Simulation summary

With AFQMC on cohesion (against r²SCAN), we obtain for the strontium aluminum nitride Sr$_{3}$AlN$_{3}$ (P6$_{3}$/m) an auxiliary-field quantum Monte Carlo correction to the cohesive energy of -0.07 eV atom⁻¹.

With GGA-PBEsol, we obtain for a (112) slab of Rb$_{3}$Hg$_{4}$Bi$_{2}$ intermetallic (C2/m) an ionization potential (IP) of 3.5 eV.